Computed values

| Formula | Symmetry | Method | Remark | ΔHf [eV atom⁻¹] | expt. |
|---|---|---|---|---|---|
| cadmium sulfide (CdS) | Cmcm | r2SCAN+rVV10 | - | -0.66 | CdS (P63mc): formation enthalpy = -144 kJ/mol (298 K) |
| ordered Mg₀.₂₅Hg₀.₇₅S₀.₂₅Te₀.₇₅ | Amm2 | vdW-DF-cx | - | -0.35 | - |
| ordered Bi₄Te₀.₅Se₁.₅P | Pm | mBEEF | doubtful: it includes the strain energy of another functional's geometry | 0.00 | - |
| Ti3Mn8Al | P3m1 | PBEsol | - | -0.34 | - |
| Pb4HgTe5 | C2/m | LDA | doubtful: it includes the strain energy of another functional's geometry | -0.31 | - |
| intermetallic Pd₄CuGa | C2/m | PBEsol | - | -0.38 | - |
| titanium chromium nitride (Ti₄CrN₅) | I4/mmm | PBEsol | - | -1.68 | - |
| CFN | I4mm | optB88-vdW | - | -0.10 | - |
| Cd₅Be₂Se₂Te₅ | R3m | HSE06 | doubtful: it includes the strain energy of another functional's geometry | -0.50 | - |
| intermetallic CsKInBi | R3m | LDA | - | -0.24 | - |
| manganese nickel germanide (MnNi₄Ge₆) | I-42m | GAM | doubtful: it relaxed to a cell whose proportions differ from the given one's by over 8% | -0.09 | - |
| Zr3CrSe6 | R-3 | r2SCAN | - | -1.43 | - |
| intermetallic Mo₃Co₃Pt₂ | Pmm2 | HSE06 | doubtful | -0.08 | - |
| CuZnO2 | Pmmn | PBEsol | - | -0.89 | - |
| Ti₉Hg₃CN₂ | P-3m1 | r2SCAN | - | -0.85 | - |
| kesterite Cu₂ZnSnSe₄ | - | GAM | - | -0.29 | formation enthalpy = -391.91 kJ/mol, or -0.50773 eV/atom (298 K, calorimetry from elements) |
| WMo2S4Se2 | P3m1 | r2SCAN | doubtful: it includes the strain energy of another functional's geometry | -0.84 | - |
| ordered Y₂In₀.₅Ga₀.₅N | P-6m2 | MS0 | - | -1.13 | - |
| calcium copper antimonide (CaCuSb₂) | P4/nmm | HSE06 | doubtful: it includes the strain energy of another functional's geometry | -0.54 | - |
| Pb6SiSe8 | F-43m | PBEsol | - | -0.30 | - |
| yttrium scandium gallium carbide (YSc₂GaC) | P4/mmm | LAK | doubtful: it includes the strain energy of another functional's geometry | -0.67 | - |
| C₄H₉As₇ | P2₁/m | HSE06+D3(BJ) | - | 0.31 | - |
| sodium lithium selenide (NaLi₅Se₆) | R32 | SevenNet-0 (machine-learned potential) | - | -0.88 | - |
| NiSi | Pmmn | MACE-MPA-0 (machine-learned potential) | doubtful: it relaxed to a cell whose proportions differ from the given one's by over 8% | -0.46 | NiSi (Pnma): formation enthalpy = -85.9 kJ/mol |